Calculated properties

## HfSiO4 in I41/amd, No. 141, Si–Al complex (Si(Hf)–Al(Si)), charge -2, spin 1/2, about C1 symmetry, nucleus: O with 1 Si at 1.67 Å, 1 Al at 1.75 Å and 1 Hf at 2.22 Å, 1.67 Å from the atom with the most spin
HSE results
Np↑ − Np↓ in the atom's PAW sphere: 0.038 electrons

## HfZrO4 in Pc, No. 7, Ta–C complex (Ta(Hf)–C(O)), polar orthorhombic phase, Hf and Zr in alternate (001) planes, charge 0, spin 1/2, on the O site with 2 Hf and 1 Zr at a mean 2.11 Å, about C1 symmetry, nucleus: O with 1 Hf at 2.13 Å, 2 Zr at 2.15 to 2.28 Å and 1 Ta at 2.21 Å, 2.73 Å from the atom with the most spin
HSE results
remark: this charge is never the stable one
Np↑ − Np↓ in the atom's PAW sphere: 0.029 electrons

## monoclinic HfO2, Tc at the Hf position, charge +1, spin 1, about C1 symmetry, nucleus: O with 1 Tc at 2.13 Å, 3 Hf at 2.19 to 2.27 Å and 2 O at 2.42 to 2.44 Å, 2.13 Å from the atom with the most spin
HSE results
Np↑ − Np↓ in the atom's PAW sphere: -0.017 electrons

## ZrSiO4 in I41/amd, La on Zr's site next to a vacancy of O, charge +2, spin 1/2, about C1 symmetry, nucleus: O with 1 Si at 1.65 Å and 2 Zr at 2.12 to 2.88 Å, with the most spin
HSE results
remark: the defect's images may have set the spin's place
Np↑ − Np↓ in the atom's PAW sphere: 0.495 electrons

## α-Al2O3 in R-3c, No. 167, N–F complex (N(O)–F(O)), charge -1, spin 1/2, about C1 symmetry, nucleus: O with 4 Al at 1.83 to 1.95 Å, 1.88 Å from the atom with the most spin
HSE results
remark: this charge is never the stable one
Np↑ − Np↓ in the atom's PAW sphere: 0.024 electrons

## rock salt MgO, Cd at the Mg position, charge +1, spin 1/2, about D2h symmetry, nucleus: O with 5 Mg at 2.09 to 2.15 Å and 1 Cd at 2.17 Å, 3.04 Å from the atom with the most spin, mean of 2 alike
HSE results
Np↑ − Np↓ in the atom's PAW sphere: 0.140 electrons

## low quartz (SiO2), K interstitial, charge 0, spin 1/2, about C1 symmetry, nucleus: O with 2 Si at 1.58 to 1.68 Å, 1.68 Å from the atom with the most spin
HSE results
remark: this charge is never the stable one
Np↑ − Np↓ in the atom's PAW sphere: 0.063 electrons

## h-BN, vacancy–C complex (Vac(N)–C(N)), at the measured lattice, charge +1, spin 1/2, about Cs symmetry, nucleus: N with 3 B at 1.41 to 1.47 Å, 2.48 Å from the atom with the most spin
HSE results
Np↑ − Np↓ in the atom's PAW sphere: 0.032 electrons

## wurtzite GaN in P63mc, Ca on Ga's site next to Sc on Ga's site, charge +1, spin 1, about Cs symmetry, nucleus: N with 3 Ga at 1.96 to 1.99 Å and 1 Ca at 2.25 Å, with the most spin, mean of 2 alike
HSE results
Np↑ − Np↓ in the atom's PAW sphere: 0.496 electrons

## wurtzite AlN in P63mc, No. 186, vanadium at the Al position, charge +1, spin 1/2, about Cs symmetry, nucleus: N with 1 V at 1.91 Å and 3 Al at 1.92 to 1.93 Å, 1.91 Å from the atom with the most spin, mean of 3 alike
HSE results
remark: sensitive to the k-mesh
Np↑ − Np↓ in the atom's PAW sphere: -0.007 electrons

## monoclinic Ga2O3, Ti–Li complex (Ti(Ga)–Li(Ga)), charge +2, spin 3/2, on the Ga site with 4 O at a mean 1.84 Å and the Ga site with 6 O at a mean 2.00 Å, about Cs symmetry, nucleus: O with 3 Ga at 1.86 to 1.99 Å, 4.9 Å from the atom with the most spin, mean of 2 alike
HSE results
remark: the ground state is unsure
Np↑ − Np↓ in the atom's PAW sphere: 0.129 electrons

## monoclinic ZrO2 in P21/c, Mn on Zr's site, charge +1, spin 2, about C1 symmetry, nucleus: O with 1 Mn at 1.89 Å and 3 Zr at 2.19 to 2.32 Å, 1.89 Å from the atom with the most spin
HSE results
Np↑ − Np↓ in the atom's PAW sphere: -0.033 electrons